Computed values

Q: What does DFT-r2SCAN give for Cs2TcF6 (space group P-3m1, trigonal)?
A: The phonon free energy at 50 K is 42 meV per atom, the phonon free energy at 100 K is 37 meV per atom, the phonon free energy at 200 K is 16 meV per atom, the phonon free energy at 298 K is -13 meV per atom, the phonon free energy at 600 K is -144 meV per atom and the phonon free energy at 1000 K is -376 meV per atom.

Task: estimate the DFT-r2SCAN result for RbCd(CO3)F (space group P-6c2, hexagonal).
Answer: phonon free energy at 50 K 77 meV per atom, phonon free energy at 100 K 73 meV per atom, phonon free energy at 200 K 58 meV per atom, phonon free energy at 298 K 35 meV per atom, phonon free energy at 600 K -71 meV per atom and phonon free energy at 1000 K -263 meV per atom

Q: What does DFT-r2SCAN give for Bi(SO4)F (space group C2/m)?
A: The phonon free energy at 50 K is 78 meV per atom, the phonon free energy at 100 K is 75 meV per atom, the phonon free energy at 200 K is 61 meV per atom, the phonon free energy at 298 K is 41 meV per atom, the phonon free energy at 600 K is -56 meV per atom and the phonon free energy at 1000 K is -237 meV per atom.

Task: estimate the r2SCAN+U result for Ba2Ni2ClF7 (space group P2_1/m, monoclinic).
Answer: phonon free energy at 50 K 42 meV per atom, phonon free energy at 100 K 39 meV per atom, phonon free energy at 200 K 24 meV per atom, phonon free energy at 298 K -1 meV per atom, phonon free energy at 600 K -118 meV per atom and phonon free energy at 1000 K -331 meV per atom

Q: What does r2SCAN+rVV10 give for Sr2Hf3S8 (space group C2/m, monoclinic)?
A: The phonon free energy at 50 K is 35 meV per atom, the phonon free energy at 100 K is 31 meV per atom, the phonon free energy at 200 K is 13 meV per atom, the phonon free energy at 298 K is -15 meV per atom, the phonon free energy at 600 K is -144 meV per atom and the phonon free energy at 1000 K is -374 meV per atom.

Task: estimate the r2SCAN+rVV10 result for rubidium calcium bromide (space group Pnma, orthorhombic).
Answer: phonon free energy at 50 K 17 meV per atom, phonon free energy at 100 K 8 meV per atom, phonon free energy at 200 K -25 meV per atom, phonon free energy at 298 K -69 meV per atom, phonon free energy at 600 K -250 meV per atom and phonon free energy at 1000 K -548 meV per atom

Q: What does DFT-r2SCAN give for Cu2InGaO4 (space group P-3m1)?
A: The phonon free energy at 50 K is 60 meV per atom, the phonon free energy at 100 K is 57 meV per atom, the phonon free energy at 200 K is 46 meV per atom, the phonon free energy at 298 K is 26 meV per atom, the phonon free energy at 600 K is -72 meV per atom and the phonon free energy at 1000 K is -257 meV per atom.

Q: What does DFT-r2SCAN give for 2H delafossite AuAlO2?
A: The phonon free energy at 50 K is 71 meV per atom, the phonon free energy at 100 K is 69 meV per atom, the phonon free energy at 200 K is 60 meV per atom, the phonon free energy at 298 K is 44 meV per atom, the phonon free energy at 600 K is -39 meV per atom and the phonon free energy at 1000 K is -204 meV per atom.

Task: estimate the DFT-r2SCAN result for HfTiSi2O8 (space group I-4m2, tetragonal).
Answer: phonon free energy at 50 K 89 meV per atom, phonon free energy at 100 K 88 meV per atom, phonon free energy at 200 K 82 meV per atom, phonon free energy at 298 K 70 meV per atom, phonon free energy at 600 K 2 meV per atom and phonon free energy at 1000 K -141 meV per atom

Task: estimate the r2SCAN+rVV10 result for MgSnAsP (space group Cc).
Answer: phonon free energy at 50 K 37 meV per atom, phonon free energy at 100 K 34 meV per atom, phonon free energy at 200 K 16 meV per atom, phonon free energy at 298 K -11 meV per atom, phonon free energy at 600 K -137 meV per atom and phonon free energy at 1000 K -363 meV per atom

Task: estimate the r2SCAN+rVV10 result for cotunnite-type barium bromide chloride.
Answer: phonon free energy at 50 K 18 meV per atom, phonon free energy at 100 K 10 meV per atom, phonon free energy at 200 K -20 meV per atom, phonon free energy at 298 K -62 meV per atom, phonon free energy at 600 K -234 meV per atom and phonon free energy at 1000 K -523 meV per atom

Q: What does r2SCAN+rVV10 give for C9H7NO4Zn (space group C2/c)?
A: The phonon free energy at 50 K is 190 meV per atom, the phonon free energy at 100 K is 189 meV per atom, the phonon free energy at 200 K is 184 meV per atom, the phonon free energy at 298 K is 176 meV per atom, the phonon free energy at 600 K is 129 meV per atom and the phonon free energy at 1000 K is 28 meV per atom.

Q: What does DFT-r2SCAN give for CuGeAsS (space group R3m)?
A: The phonon free energy at 50 K is 35 meV per atom, the phonon free energy at 100 K is 31 meV per atom, the phonon free energy at 200 K is 13 meV per atom, the phonon free energy at 298 K is -15 meV per atom, the phonon free energy at 600 K is -143 meV per atom and the phonon free energy at 1000 K is -373 meV per atom.

Q: What does DFT-r2SCAN give for La2HfO5 (space group C2/c, monoclinic)?
A: The phonon free energy at 50 K is 54 meV per atom, the phonon free energy at 100 K is 52 meV per atom, the phonon free energy at 200 K is 39 meV per atom, the phonon free energy at 298 K is 19 meV per atom, the phonon free energy at 600 K is -83 meV per atom and the phonon free energy at 1000 K is -275 meV per atom.

Q: What does DFT-r2SCAN give for Mg2ZnS3 (space group Cc)?
A: The phonon free energy at 50 K is 44 meV per atom, the phonon free energy at 100 K is 41 meV per atom, the phonon free energy at 200 K is 28 meV per atom, the phonon free energy at 298 K is 5 meV per atom, the phonon free energy at 600 K is -106 meV per atom and the phonon free energy at 1000 K is -312 meV per atom.

Q: What does r2SCAN+U+rVV10 give for CrSiF6·4H2O (space group P2_1/c, monoclinic)?
A: The phonon free energy at 50 K is 168 meV per atom, the phonon free energy at 100 K is 167 meV per atom, the phonon free energy at 200 K is 160 meV per atom, the phonon free energy at 298 K is 147 meV per atom, the phonon free energy at 600 K is 80 meV per atom and the phonon free energy at 1000 K is -53 meV per atom.

Q: What does r2SCAN+U give for Mg14NiCoO16 (space group Pmmm, orthorhombic)?
A: The phonon free energy at 50 K is 73 meV per atom, the phonon free energy at 100 K is 72 meV per atom, the phonon free energy at 200 K is 68 meV per atom, the phonon free energy at 298 K is 56 meV per atom, the phonon free energy at 600 K is -13 meV per atom and the phonon free energy at 1000 K is -160 meV per atom.

Task: estimate the r2SCAN+U result for wolframite-type manganese molybdate.
Answer: phonon free energy at 50 K 69 meV per atom, phonon free energy at 100 K 68 meV per atom, phonon free energy at 200 K 59 meV per atom, phonon free energy at 298 K 43 meV per atom, phonon free energy at 600 K -41 meV per atom and phonon free energy at 1000 K -207 meV per atom

Task: estimate the r2SCAN+rVV10 result for ethylenediammonium tetrachlorocadmate (space group P2_1/c, monoclinic).
Answer: phonon free energy at 50 K 206 meV per atom, phonon free energy at 100 K 204 meV per atom, phonon free energy at 200 K 195 meV per atom, phonon free energy at 298 K 180 meV per atom, phonon free energy at 600 K 114 meV per atom and phonon free energy at 1000 K -11 meV per atom

Task: estimate the r2SCAN+rVV10 result for NaSrP (space group P-62m, hexagonal).
Answer: phonon free energy at 50 K 30 meV per atom, phonon free energy at 100 K 26 meV per atom, phonon free energy at 200 K 7 meV per atom, phonon free energy at 298 K -23 meV per atom, phonon free energy at 600 K -157 meV per atom and phonon free energy at 1000 K -395 meV per atom

Task: estimate the r2SCAN+U result for ilmenite-type NiMnO3.
Answer: phonon free energy at 50 K 77 meV per atom, phonon free energy at 100 K 76 meV per atom, phonon free energy at 200 K 71 meV per atom, phonon free energy at 298 K 59 meV per atom, phonon free energy at 600 K -11 meV per atom and phonon free energy at 1000 K -158 meV per atom

Q: What does DFT-r2SCAN give for MgNH (space group P6/m)?
A: The phonon free energy at 50 K is 141 meV per atom, the phonon free energy at 100 K is 141 meV per atom, the phonon free energy at 200 K is 135 meV per atom, the phonon free energy at 298 K is 125 meV per atom, the phonon free energy at 600 K is 63 meV per atom and the phonon free energy at 1000 K is -68 meV per atom.

Task: estimate the r2SCAN+rVV10 result for Hg2BeTe3 (space group Cmc21).
Answer: phonon free energy at 50 K 25 meV per atom, phonon free energy at 100 K 16 meV per atom, phonon free energy at 200 K -14 meV per atom, phonon free energy at 298 K -55 meV per atom, phonon free energy at 600 K -223 meV per atom and phonon free energy at 1000 K -505 meV per atom

Q: What does DFT-r2SCAN give for D022 TaNi3 (space group I4/mmm)?
A: The phonon free energy at 50 K is 35 meV per atom, the phonon free energy at 100 K is 32 meV per atom, the phonon free energy at 200 K is 17 meV per atom, the phonon free energy at 298 K is -9 meV per atom, the phonon free energy at 600 K is -130 meV per atom and the phonon free energy at 1000 K is -350 meV per atom.

Task: estimate the r2SCAN+rVV10 result for TlNdS2 (space group R-3m, rhombohedral).
Answer: phonon free energy at 50 K 24 meV per atom, phonon free energy at 100 K 18 meV per atom, phonon free energy at 200 K -9 meV per atom, phonon free energy at 298 K -46 meV per atom, phonon free energy at 600 K -204 meV per atom and phonon free energy at 1000 K -473 meV per atom

Task: estimate the r2SCAN+U result for CoV5O12 (space group P1, triclinic).
Answer: phonon free energy at 50 K 72 meV per atom, phonon free energy at 100 K 70 meV per atom, phonon free energy at 200 K 61 meV per atom, phonon free energy at 298 K 44 meV per atom, phonon free energy at 600 K -42 meV per atom and phonon free energy at 1000 K -211 meV per atom

Task: estimate the DFT-r2SCAN result for KYSiS4 (space group P2_1, monoclinic).
Answer: phonon free energy at 50 K 42 meV per atom, phonon free energy at 100 K 38 meV per atom, phonon free energy at 200 K 22 meV per atom, phonon free energy at 298 K -5 meV per atom, phonon free energy at 600 K -126 meV per atom and phonon free energy at 1000 K -345 meV per atom

Task: estimate the DFT-r2SCAN result for half-Heusler DyNiBi.
Answer: phonon free energy at 50 K 22 meV per atom, phonon free energy at 100 K 17 meV per atom, phonon free energy at 200 K -8 meV per atom, phonon free energy at 298 K -44 meV per atom, phonon free energy at 600 K -199 meV per atom and phonon free energy at 1000 K -464 meV per atom

Task: estimate the DFT-r2SCAN result for Ag2CdO4 (space group I41/amd).
Answer: phonon free energy at 50 K 57 meV per atom, phonon free energy at 100 K 54 meV per atom, phonon free energy at 200 K 41 meV per atom, phonon free energy at 298 K 20 meV per atom, phonon free energy at 600 K -82 meV per atom and phonon free energy at 1000 K -275 meV per atom

Q: What does DFT-r2SCAN give for barium gallate (space group Ama2, orthorhombic)?
A: The phonon free energy at 50 K is 61 meV per atom, the phonon free energy at 100 K is 58 meV per atom, the phonon free energy at 200 K is 45 meV per atom, the phonon free energy at 298 K is 24 meV per atom, the phonon free energy at 600 K is -77 meV per atom and the phonon free energy at 1000 K is -266 meV per atom.

Q: What does DFT-r2SCAN give for Ca2VO4Cl (space group Pbcm, orthorhombic)?
A: The phonon free energy at 50 K is 62 meV per atom, the phonon free energy at 100 K is 60 meV per atom, the phonon free energy at 200 K is 49 meV per atom, the phonon free energy at 298 K is 29 meV per atom, the phonon free energy at 600 K is -67 meV per atom and the phonon free energy at 1000 K is -251 meV per atom.

Q: What does r2SCAN+U give for CaMnFeF6 (space group P42nm)?
A: The phonon free energy at 50 K is 45 meV per atom, the phonon free energy at 100 K is 43 meV per atom, the phonon free energy at 200 K is 30 meV per atom, the phonon free energy at 298 K is 7 meV per atom, the phonon free energy at 600 K is -102 meV per atom and the phonon free energy at 1000 K is -306 meV per atom.